formula & space group & case & theory & remark & result \\
\hline
MoZr4HfN6 & Pm & neutral V_N center (next to 1 Hf and 5 Zr), 24-atom cell, from the pure elements & GGA-PBEsol & - & defect formation energy 3.48 eV \\
Ga3AlFe12 & Imm2 & - & PET-OMat-S (machine-learned potential) & - & transverse sound velocity v_t of the polycrystalline aggregate 2.622 km/s; elastic Debye temperature θ_D 379.3 K \\
Ga4In4SiP5Sb2 & P3m1 & far pair & GGA-PBEsol & doubtful & pair interaction energy E_int (negative values indicate attraction) -0.464 eV \\
Pd2Se3 & Cmcm & sheet, 2 layers & TASK & - & conduction band minimum below the vacuum level 4.19 eV \\
ZnHgBeTe3(0 1 0) & Imm2 & 6.4 Å film & MS1 & - & IP 4.96 eV \\
BiCdSb & P1 & neutral Bi_Cd center (site 2 of 2), 36-atom cell & GGA-PBEsol & - & density of states within about 0.4 eV of the Fermi energy 0.422 states/eV per atom \\
GaAlBaB2O7 & R3 & - & SCAN & doubtful: it includes the strain energy of another functional's geometry & enthalpy of mixing ΔH_mix from the R32 end members BaGa2B2O7 and BaAl2B2O7 -2.999 meV atom⁻¹ \\
AuFr5Br4 & Fmmm & Se_Br center (site 2 of 2), 1 in 12 & GGA-PBEsol & doubtful: it relaxed to a cell whose proportions differ from the given one's by over 8% & computed widest DOS gap near the Fermi level E_F 1.994 eV; computed energy gap between occupied and unoccupied states 0.000 eV \\
Nb12Al13Co & Cm & close pair & HSEsol & - & density of states within about 0.4 eV of the Fermi energy 0.431 states/eV per atom \\
Mo4Hf2CN5 & C2 & neutral V_Mo center (site 2 of 2), 36-atom cell & GGA-PBEsol & - & density of states within about 0.4 eV of the Fermi energy 0.341 states/eV per atom \\
GaAuSe2(0 1 0) & Pna2_1 & 8.5 Å film & v2-sregTM & - & IP 5.82 eV \\
RhMoZrHf & P4mm & neutral V_Hf center, 32-atom cell & r²SCAN & - & average outward movement of the atoms coordinating the defect site -0.060 Å; largest host-atom relaxation distance 0.201 Å \\
ZnSc6Sb2 & P-62m & neutral Zn_Sb center, 27-atom cell & GGA-PBEsol & - & density of states within about 0.4 eV of the Fermi energy 1.382 states/eV per atom \\
CuFe2Sc5 & Fmmm & Au_Cu center, 1 in 4 & TM & - & density of states within about 0.4 eV of the Fermi energy 1.140 states/eV per atom \\
AgPdBa & P-6m2 & Pt_Ag center, 1 in 12 & GGA-PBEsol & doubtful & substitution energy -0.59 eV \\
NbW3Ta & Fmm2 & - & HSE & - & density of states within about 0.4 eV of the Fermi energy 0.508 states/eV per atom \\
Mo3Ta(1 0 1) & P4/nmm & 9.2 Å film & HSE & - & density of states within about 0.2 eV of the Fermi energy 0.600 states/eV per atom \\
TaI3Br & C2/m & - & rVV10 & - & heat of formation -0.90 eV per atom \\
Cs2NH5(0 1 0) & Cm & 6.6 Å film & r²SCAN & - & surface energy per unit area 0.17 J/m^2 \\
Cu4Au5(0 0 1) & I4/mmm & 7.3 Å film & SG4 & doubtful: it includes the strain energy of another functional's geometry & surface energy per unit area 1.45 J/m^2 \\
NbHf2Ge & P4/mmm & - & GGA-PBEsol & - & lowest zone-center optical phonon frequency (negative if imaginary) 100.5 1/cm \\
Ga8P7As & R3 & - & r²SCAN & - & a-axis length 9.506 Å; lattice parameter c 11.64 Å \\
Ag2Ba(11-20) & P6/mmm & 9.6 Å film & HSE & doubtful: it includes the strain energy of another functional's geometry & surface energy per unit area 0.58 J/m^2 \\
K2NaZnF6 & Fm-3m & (110) surface, 11.7 Å film & LDA & - & E_vac − E_F 7.81 eV \\
PdSc3O & Cmcm & - & GGA-PBEsol & - & density of states within about 0.2 eV of the Fermi energy 0.833 states/eV per atom; G_Hill 50.46 GPa; aggregate Young's modulus Y (VRH) 132.7 GPa; ν_H 0.315; longitudinal wave velocity of the polycrystalline aggregate 5.923 km/s; transverse sound velocity v_t of the polycrystalline aggregate 3.080 km/s \\
Zr3TiRh4 & P4/mmm & Na substituting for Zr (12-fold site), 1 in 12 & MACE-MPA-0 (machine-learned potential) & - & substitution energy 1.49 eV \\
Ir4Co5 & - & (110) film, about 11 Å thick ({100} on the underlying cubic axes) & GGA-PBEsol & - & a-axis length 3.612 Å; b lattice parameter 10.96 Å; mean nearest-neighbour (NN) spacing 2.494 Å; vertical height h between the lowest and highest atoms 9.079 Å \\
AlZnLa(1 1 0) & C2/m & 7.9 Å film & HSE & - & density of states within about 0.2 eV of the Fermi energy 0.587 states/eV per atom \\
Al4NiRh2Ir(10-10) & R-3m & 6.0 Å film & HSE & - & density of states within about 0.2 eV of the Fermi energy 0.198 states/eV per atom \\
AuFrI2Cl & I4/mmm & - & GGA-PBEsol & - & heat of formation -0.95 eV per atom \\
Ba2PbCaSe3S & P1 & - & MS1 & doubtful: it includes the strain energy of another functional's geometry & heat of formation -1.76 eV per atom \\
NiMgP & P6_3/mmc & Se_P center, 1 in 8 & MACE-MPA-0 (machine-learned potential) & - & substitution energy 0.12 eV \\